C15H18N2O in P-1 was studied in r2SCAN+rVV10, where its density-of-states mass of conduction electrons equals 4.0 m0, its effective density of states in the conduction band at 300 K equals 2e+20 cm⁻³, its energy separation to the next conduction band equals 0.06 eV, its hole effective mass mp* equals 12 m0, its m*_DOS,h equals 7.6 m0 and its valence band effective density of states Nv at 300 K equals 5.3e+20 cm⁻³.
Within r2SCAN meta-GGA, Ca2Ag3Au4 in Fmmm is found to have a number of 4d electrons per silver atom in filled states of 9.9, a normalized first moment of the occupied Ag 4d projected density of states about EF of -5.02 eV, a number of 5d electrons per gold atom in filled states of 9.8 and a normalized first moment of the occupied Au 5d projected density of states about EF of -4.41 eV.
Within r2SCAN meta-GGA, YPdAu4 in R3m is found to have a calculated band gap including spin-orbit coupling of 0.00 eV.
Ba2MnPuS5 in Cmc2_1 was studied in r2SCAN+rVV10, where its E(VB) − E(VB−1) in the spin channel of the valence-band maximum equals 0.00 eV.
Within r2SCAN meta-GGA, Ca3Pd2Au9 in Immm is found to have a reflectivity (450 nm) of 51 %, a reflectivity (550 nm) of 50 %, a reflectivity (633 nm) of 51 % and a reflectivity (650 nm) of 52 %.
Within r2SCAN meta-GGA, Th3SnN3 in C2/m is found to have a number of 5p electrons per tin atom in filled states of 3.0, a normalized first moment of the occupied Sn 5p projected density of states about EF of -1.37 eV, a number of 2p electrons per nitrogen atom in filled states of 3.8 and a normalized first moment of the occupied N 2p projected density of states about EF of -3.29 eV.
Within r2SCAN meta-GGA, Ca2Pt3ZnGa4 in P-4m2 is found to have a spectral width of the hyperbolic regime of 0.00 eV and an average imaginary part of the interband relative permittivity (800–2500 nm) of 44.
Within r2SCAN+U shifted to the HSE06 gap, K3CeSb2O6 in P-3m1 is found to have a calculated absorption onset relative to the band gap of 2.84 eV, an energy at which direct absorption first reaches 10 per micrometre of 5.22 eV, an absorption coefficient at 589 nm from direct transitions of 0.00 per μm and an ideal solar cell efficiency for a 0.5 μm thick absorber with direct absorption only of 0.3 %.
Within r2SCAN meta-GGA, ScZn2Ge2 in Cmcm is found to have a reflectivity (450 nm) of 61 %, a reflectivity (550 nm) of 62 %, a reflectivity (633 nm) of 61 % and a reflectivity (650 nm) of 61 %.
Within r2SCAN meta-GGA, MnNi5Sb in P4/mmm is found to have a spectral width of the hyperbolic regime of 0.00 eV and an average imaginary part of the interband relative permittivity (800–2500 nm) of 49.
Within r2SCAN meta-GGA, ScIr5 in Cmmm is found to have a number of 3d electrons per scandium atom in filled states of 2.0, a normalized first moment of the occupied Sc 3d projected density of states about EF of -2.89 eV, a number of 5d electrons per iridium atom in filled states of 7.9 and a normalized first moment of the occupied Ir 5d projected density of states about EF of -3.44 eV.
Measurements on CdS (wurtzite, P63mc) find an electron mass of 0.205 m_e (in the basal plane) and an electron mass of 0.205 m_e (along c). CdS in P63mc was studied in r2SCAN+rVV10, where its me* in the ab plane equals 0.17 m0 and its conduction-band effective mass along c equals 0.16 m0.
Within r2SCAN meta-GGA, Zr3Zn2 in P4/mmm is found to have a mean atomic volume of 19.4 Å3/atom.
Rb3CuGe4 in Pmmn was studied in r2SCAN shifted to the HSE06 gap, where its long-wavelength limit of the optical refractive index n∞ equals 2.88, its electronic dielectric constant equals 8.27, its n at 589 nm equals 3.56, its birefringence in the long-wavelength limit equals 0.707, its optical birefringence at 589 nm equals 1.235 and its energy at which direct absorption first reaches 1 per micrometre equals 1.68 eV.
MgRu2Sn2 in P4/mbm was studied in r2SCAN meta-GGA, where its CIE L* equals 74, its a* (CIELAB colour) equals -1, its CIE b* equals 10 and its colour coordinate C* (CIELAB) equals 10.
La4CoInTe in Cmcm was studied in r2SCAN meta-GGA, where its mean atomic volume equals 31.7 Å3/atom.